Computed values

Task: estimate the SG4 result for Na2SnCl4F2 in C2/m (remark: doubtful: it includes the strain energy of another functional's geometry).
Answer: energy of mixing from Na2SnF6 and Na2SnCl6 in the P-31m structure 5.850 meV/atom